Calculated properties

crystal & space group & system & theory & remark & result \\
\hline
polar orthorhombic (Pca21) HfO2 with Si on 6.25% of the cation sites & - & (111) film at -1% biaxial strain, one quasi-random Hf30Si2O64 cell, uniform polarization reversal with the polar and spacer layers swapping roles & HSE06 on r2SCAN+rVV10 geometries & another path to the same state is lower & calculated band gap (at the transition state) 6.63 eV \\
wurtzite Ga0.75Sc0.25N with Gd on 8.33% of the cation sites & - & stress-free, one quasi-random Ga32Sc12Gd4N48 cell, single domain & LDA & not checked against measurements & elastic constant C11 270 GPa; elastic constant C12 146 GPa; elastic constant C13 124 GPa; elastic constant C33 225 GPa; elastic constant C44 71 GPa \\
*O3 → *O2 + *O on Ir(111) predosed with oxygen to 9.7 atoms nm⁻² & - & surface cell area 1.03 nm² & harmonic transition-state theory on rev-vdW-DF2 & this method missed its lab check on clean surfaces' barriers; the layer rearranges into a higher form than its reference, and a lower one may exist; the search may have missed a lower arrangement of the layer; the barrier may be too low, as DFT didn't follow the whole path & log10 of the backward rate constant in s⁻¹ (300 °C, per site at unit coverages) 4.4; log10 of the reaction probability per collision from the gas (300 °C, if the layer doesn't block it) 0.0 \\
*NH2N → *NH2 + *N over Mo(111) & - & - & harmonic transition-state theory on r2SCAN+rVV10//rev-vdW-DF2 & the same calculation in rev-vdW-DF2 missed its lab check on barriers; a lower minimum than the products' lies just after the saddle & log10 of the backward rate constant in s⁻¹ (300 °C, per site at unit coverages) -9.4 \\
ABC-type thermal ALD of Rh on Rh(111) (A = RhCl3, B = CH3CH2I, C = H2) & - & doses: 10 Pa for 2 s then 100 Pa for 10 s then 100 Pa for 10 s, with 5 s purges & a mean-field microkinetic model on RPBE//rev-vdW-DF2 (worse than guessing on published processes) & this model missed its lab check; unlimited, CVD-like growth from an endless supply of gas & net Rh growth per cycle (200 °C) 3.4 atoms/nm²; net Rh growth per cycle (300 °C) 42 atoms/nm²; net Rh growth per cycle (400 °C) 920 atoms/nm² \\
cubic titanium nitride & Fm-3m, #225 & surface step with line direction [010] on the (100) plane, vicinal (201), 4.2 Å terraces, step height 1 ML, no reconstruction, Ti site with CN = 5 for r_cut = 2.53 Å & GGA-PBEsol & - & outward displacement from the bulk site (normal to the vicinal surface) -0.12 Å; mean change in its bond lengths from the bulk -1.8 %; centre of its occupied d states (relative to the Fermi level) -3.48 eV \\
sinoite (disilicon dinitride oxide) & - & Cr interstitial & DD-RSH-CAM & - & distance from the Cr atom to its nearest neighbour, O (charge +3) 1.95 Å; distance from the Cr atom to its nearest neighbour, O (charge +2) 2.10 Å; distance from the Cr atom to its nearest neighbour, O (charge +1) 2.29 Å; distance from the Cr atom to its nearest neighbour, O (charge -1) 2.31 Å; distance from the Cr atom to its nearest neighbour, N (charge -3) 2.03 Å \\
wurtzite Al0.75Sc0.25N with Mg on 4.17% of the cation sites and Si on 4.17% of the cation sites & - & stress-free, one quasi-random Al32Sc12Si2Mg2N48 cell & HSE & this method missed its lab check & calculated band gap (counting any defect levels) 4.46 eV \\
short-circuited RuAl(110)/HfO2(001)/RuAl(110) capacitor with a ferroelectric Pca2_1 film & - & 8 cation planes thick, CsCl-type RuAl strained to fit the film, abrupt single-domain model, polarization counted from cubic fluorite, at the interface that the polarization points away from & r2SCAN+rVV10 & not checked against measurements & areal density of contacts from the film's O to the electrode's Al 8.9 per nm²; shortest length of contacts from the film's O to the electrode's Al 1.82 Å; mean length of contacts from the film's O to the electrode's Al 1.88 Å; areal density of contacts from the film's O to the electrode's Ru 12.7 per nm²; shortest length of contacts from the film's O to the electrode's Ru 2.13 Å; mean length of contacts from the film's O to the electrode's Ru 2.26 Å \\
amorphous indium gallium zinc oxide with an atomic ratio of In:Ga:Zn = 2:1:3 & - & H atom (neighbours Zn at 1.69 Å (which has 4 O), Zn at 1.70 Å (3 O); nearest O at 2.51 and 2.64 Å) at interstitial H (charge 0; as H on metal; nearest metals Zn at 1.7 Å, Zn at 1.7 Å, Zn at 2.6 Å, Zn at 2.8 Å and Zn at 3.1 Å) & HSE06 on r2SCAN geometries & a learned potential made the glass; this form is never the stable one in HSE06 & isotropic ¹H hyperfine coupling 541 MHz; principal ¹H hyperfine value (smallest in size) 540 MHz; principal ¹H hyperfine value (middle in size) 541 MHz; principal ¹H hyperfine value (largest in size) 541 MHz \\
wurtzite AlN with 4.17% Gd on the cation sublattice & - & zero pressure, one Al46Gd2N48 SQS, single-domain state & GGA-PBEsol & not checked against measurements & piezoelectric constant e33 1.62 C/m²; piezoelectric constant e31 -0.64 C/m²; piezoelectric constant e15 -0.37 C/m²; piezoelectric constant e31,f of a clamped film -1.19 C/m² \\
dehydrated a-SiO2 (strained, exposed Si sites, 1.4 free OH nm⁻²) & - & surface O atom (bonded to 2 Si; 1.6 Å below the surface's top heavy atom; one of 17 alike) & r2SCAN+rVV10 & one small patch, and a learned potential made the glass; the surface is metastable, as it has a lower form & shortest bond length O-Si 1.67 Å; longest bond length O-Si 1.69 Å \\
a-Al2O3 with an OH site density of 7.2 sites/nm² & - & reaction Mo(CO)6 → Mo(CO)5* + CO at a full inhibitor layer of acetic acid (bound by AcOH + OH* → C2H3O2* + H2O; 5.4 per nm²), cell footprint 1.11 nm², gas pressure set to 10 Pa & transition-state theory on HSE06-D3(BJ)//r2SCAN+rVV10 & not checked against measurements; a surface atom is drawn up, over an unknown barrier; an unconfirmed saddle; one patch of a glass that a learned potential made; the reference layer relaxed to a lower form; the slab has a lower form; with estimated vibrations & log10 of the net rate per site in s⁻¹, ignoring competing reactions (150 °C) -28.0; log10 of the net rate per site in s⁻¹, ignoring competing reactions (250 °C) -22.6; log10 of the net rate per site in s⁻¹, ignoring competing reactions (350 °C) -18.8 \\
slab model of the monoclinic Hf0.5Zr0.5O2 (100) surface (P21/c, free-standing, 6 cation layers) & - & ordering: alternating Hf/Zr planes, biaxial strain: -3%, adsorbates: none & r2SCAN+rVV10 & not checked against measurements & surface energy (mean of both faces, relative to the equally strained crystal) 2.17 J/m²; energy relative to the bulk monoclinic (P21/c) phase without strain 658.8 meV per cation; energy of the equally strained crystal that it was cut from relative to the bulk monoclinic (P21/c) phase without strain 75.0 meV per cation; magnitude of the difference between its faces' vacuum levels 0.00 eV \\
silicon & - & defect pair of a substitutional Ag atom and a H interstitial, charge -1, spin 1/2, about Cs symmetry, nucleus: Si with 3 Si at 2.31 to 2.32 Å and 1 Ag at 2.36 Å, 4.08 Å from the atom with the most spin & HSE & not fully relaxed; rough, as it's sensitive to the k-mesh; the isotropic part lacks core polarization & isotropic ²⁹Si hyperfine coupling a 13.5 MHz; axial ²⁹Si hyperfine coupling b (A∥ = a + 2b) -0.56 MHz \\
perovskite SrTiO3:Ba (1 Ba_Sr per 4 f.u.) & - & (001) film at +2% biaxial strain, space group Pmm2, pseudocubic axes a ≤ b & r2SCAN+rVV10 & not checked against measurements; functionals give different space groups; for one orientation of the dopants; omits the quantum motion that keeps real SrTiO3 non-polar; includes local shifts around the defects & mean polar displacement of Ti along a 0.127 Å; mean polar displacement of Ti along b 0.127 Å; mean polar displacement of Ti along c 0.000 Å \\
trigonal Ni2Al3 & P-3m1, #164 & (0001) facet, outer planes as cut: Al/Ni/Al/Al at depths of 0.0/0.7/1.7/3.2 Å, axes: 4.0 × 4.0 × 4.9 Å & RPBE//rev-vdW-DF2 & not checked against measurements & surface energy (at mid-range chemical potentials) 1.80 J/m² \\
pristine Co(0001) & - & Mo atom (in F5Mo; bonded to 5 F, and to Co of the surface) of reacted MoF6 (split into F5Mo (on Co) and F (on Co)), adsorption density 1.19 nm⁻² & r2SCAN on r2SCAN+rVV10 geometries & other products may be lower & Bader charge of Mo (ground state) 2.18 e; Bader charge of Mo (with the core hole, counting its charge) 1.85 e; local spin moment of Mo (ground state) -1.18 μB; local spin moment of Mo (with the core hole) -1.85 μB; adsorbate's gain of Bader electrons with the core hole (which overstates the charge transfer) 1.19 \\
OH-terminated m-HfO2(-111) (terminal OH: 2.3 nm⁻², bridging OH: 2.3 nm⁻²) & - & surface O atom (bonded to H and Hf, and to Si of the adsorbate; donating an H bond to Cl; 0.1 Å above the adsorbate-free surface's top heavy atom) beside reacted SiCl4 (split into Cl3Si (on Hf and O) and Cl (on Hf)), adsorption density 0.76 nm⁻² & r2SCAN+rVV10 & other products may be lower & bond length O-H 0.99 Å; bond length O-Hf 2.17 Å; bond length O-Si (to the adsorbate) 1.69 Å; hydrogen-bond length from H to its acceptor (donated to Cl) 2.13 Å \\
InGaZnO4 & P2/m & Si on Ga's site next to Zn on Ga's site, Ga and Zn ordered in rows, charge 0, C1 symmetry, local vibrational mode: the highest of 4 & PBEsol at r2SCAN's lattice & its lab check passed, but had no case like this & harmonic wavenumber 881 cm-1 \\
a-Si3N4 with an areal density of 4.3 per nm² for NH2 and 4.3 per nm² for NH & - & reaction N-H* + Hf(NEtMe)4 → N-Hf(NEtMe)3* + HNEtMe (Hf(NEtMe)4 = tetrakis(ethylmethylamido)hafnium) at a full inhibitor layer of acetic acid (bound by AcOH + NH2* → C2H3O2* + NH3; 4.3 per nm²), cell footprint 1.16 nm², gas pressure set to 10 Pa & transition-state theory on rev-vdW-DF2//r2SCAN+rVV10 & not checked against measurements; crowded by its periodic images; its edge-sharing tetrahedra may be unusually reactive; one patch of a glass that a learned potential made; the slab has a lower form; with estimated vibrations & Arrhenius activation energy of the reaction from the adsorbed state (250 °C) 2.09 eV; log10 of the rate constant of the reaction from the adsorbed state in s⁻¹ (250 °C) -10.2 \\
cyclo[CH(SiI)CHCHCHCH]* → (Cp)* + SiI* on RhSi(011) (Si termination, structure type MnP, b < a < c) & - & - & harmonic transition-state theory on RPBE//rev-vdW-DF2 & further bonds break past the saddle & log10 of the forward rate constant in s⁻¹ (200 °C) 9.4; log10 of the forward rate constant in s⁻¹ (300 °C) 10.1; log10 of the forward rate constant in s⁻¹ (400 °C) 10.6; log10 of the backward rate constant in s⁻¹ (300 °C, per site at unit coverages) 8.7 \\
near-interfacial C_i defect in the SiO2-on-4H-SiC(1-100) structure & - & 0.1 Å into the amorphous SiO2 from interface 1, bonded to 1 C + 1 O + 1 Si at charge +2, bonded to 1 C + 3 Si at charge -2 & HSE & one site in one model & net spin moment (charge state +1) 1 μB; length of the C atom's shortest bond, to C (charge state +1) 1.308 Å; intrinsic atomic orbital (IAO) charge of the C atom (charge state +1) -0.41 e; largest Hirshfeld spin of one atom, on C (charge state +1) 0.44 μB \\
2H-molybdenum ditelluride & - & P interstitial & r2SCAN+rVV10 & - & distance from the P atom to its nearest neighbour, Te (charge -1) 2.33 Å \\
aqueous ligand substitution [FeF3(H2O)3] + F⁻ → [FeF4(H2O)2]⁻ + H2O & - & - & ωB97M-V/C-PCM//B3LYP-D4 with no outer waters & the same calculation in ωB97M-V/SMD missed its lab check & log10 of the binding constant at 25 °C 17.1 \\
amorphous In-Ga-Zn oxide (In:Ga:Zn = 2:1:1) & - & O atom (neighbours Zn at 1.97 Å (which has 4 O), In at 2.15 Å (4 O), In at 2.16 Å (5 O), In at 2.44 Å (6 O); 2.57 Å from the defect) at interstitial H (charge 0; as H on metal; nearest metals Zn at 1.8 Å, Zn at 1.9 Å, In at 2.0 Å, Zn at 2.4 Å and Ga at 3.2 Å) & HSE06 on r2SCAN geometries & a learned potential made the glass; this form is never the stable one in HSE06 & isotropic ¹⁷O hyperfine coupling -19.7 MHz; principal ¹⁷O hyperfine value (smallest in size) -3.6 MHz; principal ¹⁷O hyperfine value (middle in size) -3.7 MHz; principal ¹⁷O hyperfine value (largest in size) -51.8 MHz \\
amorphous indium gallium zinc oxide with an atomic ratio of In:Ga:Zn = 1:1:4 & - & O atom (bonded to 1 In and 3 Zn at 1.95 to 2.09 Å), sample 3, generated by quenching, no defect introduced & HSE06 on r2SCAN geometries & such values missed their lab check; a learned potential made the glass & quadrupole coupling C_Q of ¹⁷O 4.51 MHz \\
Fe_Al substitutional defect at the 180° DW on (10-10) in wz-AlN & - & zigzag inversion domain boundary (IDB*), charge state q = 0, one defect per 93 Å² of wall & r2SCAN on r2SCAN+rVV10 geometries & not checked against measurements & binding energy to the wall (positive if they attract) 0.021 eV; size of its energy difference between the two domains 0.000 eV \\
gas-phase reaction cyclo[C(CH2)CHCHCHCH] → cyclo[C(CH2)CHCCHCH] + H & - & - & a collision-limit estimate on ωB97M-V//PBE0-D3(BJ) with Lindemann falloff & not checked against measurements & log10 of an upper bound on the rate constant in s⁻¹ (300 °C, in 100 Pa of N2) -27.3 \\
bare C54 TiSi2(001) surface & - & MoF6 adsorbed, cell footprint 1.57 nm², gas pressure set to 10 Pa & transition-state theory on rev-vdW-DF2//r2SCAN+rVV10 & not checked against measurements; a lower, reacted state exists; includes a rearrangement of the surface; the adsorbed molecule has a nearly broken bond; the slab has a lower form & log10 of the equilibrium fractional coverage by the intact molecule, ignoring reactions (250 °C) 0.0 \\
hexagonal tantalum nitride & P-6m2, #187 & isolated 1.88 nm thick (0001) slab, 13 atomic planes, both outermost planes Ta, [11-20] transport at 300 K & RPBE on rescaled r2SCAN geometries & not checked against measurements; functionals differ widely on its moments & ballistic conductance per width (Fermi level shifted by -0.2 eV) 11.4 G₀/nm; ballistic conductance per width (Fermi level shifted by -0.1 eV) 10.7 G₀/nm; ballistic conductance per width (Fermi level shifted by +0.1 eV) 7.24 G₀/nm; ballistic conductance per width (Fermi level shifted by +0.2 eV) 5.65 G₀/nm \\
bare W(110) vs. a-SiO2 (4.1 OH/nm²) & - & initial uptake of HfCl4 after the inhibitor butyl(dimethylamino)dimethylsilane (100 Pa; a full layer wherever it stays), 10 Pa precursor partial pressure & transition-state theory on rev-vdW-DF2//r2SCAN+rVV10 (no better than guessing on published processes) & this method missed its lab check on sticking probabilities; first steps on ideal surfaces, not a film's selectivity; one patch of a glass that a learned potential made; the limits are for a further step that takes 1 s or no time; the slab has a lower form; this approach missed its lab check on selectivity; uptake on SiO2 may be too high; uptake on W(110) is rough & lower limit of log10 of the uptake rate on W(110) over that on SiO2 (150 °C) 4.0; lower limit of log10 of the uptake rate on W(110) over that on SiO2 (250 °C) 0.6; lower limit of log10 of the uptake rate on W(110) over that on SiO2 (350 °C) -1.7; upper limit of log10 of the uptake rate on W(110) over that on SiO2 (150 °C) 6.2; upper limit of log10 of the uptake rate on W(110) over that on SiO2 (250 °C) 5.2; upper limit of log10 of the uptake rate on W(110) over that on SiO2 (350 °C) 4.3 \\